Simulation summary

Ba2Be2HfO6 [#166] by DFT-r2SCAN -> valence-band hole effective mass within the ab plane 0.97 m_e, hole effective mass along the c axis 5.4 m_e